Compound & Symmetry & System & Method & Result \\
\hline
Ru₄CoIr₇ & #5 & - & HSE06 & density of states N(E) averaged over approximately E_F ± 0.4 eV 0.709 states/eV per atom \\
Ru₂CoCu₂Al₅ & #99 & - & PBEsol & density of states N(E) averaged over approximately E_F ± 0.4 eV 0.431 states/eV per atom; electron spin polarization in an energy window around E_F 0.46 %; largest single-site spin moment (m_max) 0.227 μB \\
In₂GaTe₂Se & #107 & neutral Te vacancy (VTe) (next to 4 Ga and 2 In), 30-atom cell & PBEsol & density of states N(E) averaged over approximately E_F ± 0.4 eV 0.334 states/eV per atom \\
CrTiVSe₄ & #1 & neutral Se vacancy (Vac_Se) (next to 1 Cr, 2 Ti and 1 V), 35-atom cell & TASK & density of states N(E) averaged over approximately E_F ± 0.4 eV 0.403 states/eV per atom; electron spin polarization in an energy window around E_F 99.93 %; total magnetic moment per cell 37 μB; largest single-site spin moment (m_max) 3.892 μB \\